We ran DD-PBE0 on HSE06 geometries on Cl on O's site next to interstitial H in alpha-Al2O3 in R-3c (charge +1, spin 1/2, about C1 symmetry, nucleus: Al with 5 O at 1.78 to 2.04 Å, 1 H at 1.83 Å and 1 Cl at 2.26 Å, 1.83 Å from the atom with the most spin) (remark: this charge is never the stable one; the isotropic part lacks core polarization) and found that its isotropic component of the aluminum-27 hyperfine interaction is -26.9 MHz and its ²⁷Al anisotropic hyperfine constant b (A∥ = a + 2b) is 5.65 MHz.
When As$_\text{N}$ in wurtzite aluminum nitride (charge +2, spin 1, about Cs symmetry, nucleus: Al with 3 N at 1.83 to 1.85 Å and 1 As at 2.37 Å, 2.37 Å from the atom with the most spin, mean of 2 alike) is calculated with PBEsol on HSE06 geometries (remark: the isotropic part lacks core polarization), the isotropic component of the aluminum-27 hyperfine interaction is -2.51 MHz and the ²⁷Al anisotropic hyperfine constant b (A∥ = a + 2b) is 4.51 MHz.
We ran PBEsol on HSE06 geometries on the Al$_\text{Si}$-O$_\text{i}$ associate in 4H-silicon carbide in P6$_{3}$mc (4H polytype, charge 0, spin 1/2, on the quasi-cubic site of Si, about Cs symmetry, nucleus: Al with 1 O at 1.86 Å and 4 C at 1.93 to 2.36 Å, part of the defect, 2.36 Å from the atom with the most spin) (remark: the isotropic part lacks core polarization) and found that its isotropic component of the aluminum-27 hyperfine interaction is 0.41 MHz and its ²⁷Al anisotropic hyperfine constant b (A∥ = a + 2b) is 0.85 MHz.
When Al$_\text{Ti}$ in antiferrodistortive strontium titanate (charge 0, spin 1/2, about C1 symmetry, nucleus: Al with 6 O at 1.88 to 1.95 Å, part of the defect, 1.92 Å from the atom with the most spin) is calculated with r2SCAN on HSE06 geometries (remark: this charge is never the stable one; some of the distortion may be the host's own; the isotropic part lacks core polarization), the isotropic component of the aluminum-27 hyperfine interaction is -16.5 MHz and the ²⁷Al anisotropic hyperfine constant b (A∥ = a + 2b) is 0.54 MHz.
When the Al$_\text{Si}$-C$_\text{N}$ associate in beta-silicon nitride in P6$_{3}$/m (charge +1, spin 1/2, on the N site with 3 Si at a mean 1.73 Å, about C1 symmetry, nucleus: Al with 3 N at 1.78 to 1.79 Å and 1 C at 2.26 Å, part of the defect, 2.26 Å from the atom with the most spin) is calculated with PBEsol on HSE06 geometries (remark: the isotropic part lacks core polarization), the isotropic component of the aluminum-27 hyperfine interaction is 20.6 MHz and the ²⁷Al anisotropic hyperfine constant b (A∥ = a + 2b) is 8.12 MHz.
When the Al$_\text{Zn}$-O$_\text{i}$ associate in InGaZnO$_{4}$ (IGZO) in P2/m (Ga and Zn ordered in rows, charge 0, spin 1/2, about C1 symmetry, nucleus: Al with 5 O at 1.79 to 1.87 Å, part of the defect, 1.79 Å from the atom with the most spin) is calculated with PBEsol on HSE06 geometries (remark: this charge is never the stable one; the isotropic part lacks core polarization), the isotropic component of the aluminum-27 hyperfine interaction is -21.9 MHz and the ²⁷Al anisotropic hyperfine constant b (A∥ = a + 2b) is -1.07 MHz.
We ran HSE06 on the Al$_\text{Ga}$-N$_\text{i}$ associate in wurtzite gallium nitride in P6$_{3}$mc (charge +2, spin 1/2, about C1 symmetry, nucleus: Al with 4 N at 1.84 to 1.91 Å, part of the defect, 1.91 Å from the atom with the most spin) (remark: the isotropic part lacks core polarization) and found that its isotropic component of the aluminum-27 hyperfine interaction is 6.18 MHz and its ²⁷Al anisotropic hyperfine constant b (A∥ = a + 2b) is 3.17 MHz.
When the Al$_\text{Ga}$-V$_\text{Ga}$ associate in beta-gallium oxide in C2/m (charge -1, spin 1, on the Ga site with 4 O at a mean 1.84 Å and the Ga site with 4 O at a mean 1.84 Å, about C2h symmetry, nucleus: Al with 6 O at 1.91 to 1.98 Å, part of the defect, 3.73 Å from the atom with the most spin) is calculated with PBEsol on HSE06 geometries (remark: the isotropic part lacks core polarization), the isotropic component of the aluminum-27 hyperfine interaction is -3.48 MHz and the ²⁷Al anisotropic hyperfine constant b (A∥ = a + 2b) is 0.34 MHz.